First-principles data

HSE06+D3(BJ) run on C14H16Cl2N2O6 in P-1 finished: computed Eg^dir = 2.488 eV
DFT-r2SCAN run on SrCaNi8Sn4 in I422, +2.4% biaxial strain in the (110) plane, other dimensions held finished: average DOS within approximately ±0.4 eV of the Fermi level = 0.754 states/eV per atom, strain energy = 14.04 meV per atom, mean in-plane stress σ∥ (positive = tensile) = 5.523 GPa
DFT-r2SCAN run on NaBiSTe in R3m, No. 160 finished: computed band gap = 1.8 eV
r2SCAN+D3(BJ) run on TeBr in P-1, No. 2 finished: V/N = 33 A^3/atom
DFT-PBEsol run on OsSn2 in Fmmm, No. 69 finished: average DOS within approximately ±0.4 eV of the Fermi level = 0.694 states/eV per atom
TM run on Sr2LuFeO6 in Fm-3m, No. 225, ε_biax = +2% in the (001) plane (remark: not the ground state) finished: highest spin moment of any atom = 2.355 Bohr magnetons
DFT-PBEsol run on Cd5SSeTe3 in R3m, No. 160, ε_biax = +1.5% in the (0001) plane finished: computed band gap = 0.2 eV
DFT-HSE06 run on Ti3V2C3N2 in I4/mmm, No. 139 finished: V/N = 9 A^3/atom